First-principles data

## methylated amorphous SiO2 with 2.8 Si-CH3/nm² and 1.4 OH/nm² (model of SiOCH), inhibitor layer of acetylacetone (enol) (bound by Hacac + OH* → C5H7O2* + H2O), surface cell area 1.45 nm²
ωB97M-V//r²SCAN+rVV10 results
remark: r2SCAN+rVV10 missed its lab check on layers' densities and losses; another form might fill its gaps; one patch of a glass that a learned potential made; the slab may have a lower form; this layer may not form
areal density at saturation (limit: no sites left, or further molecules bound more than 0.8 eV less strongly than the first): 0.7 molecules per nm²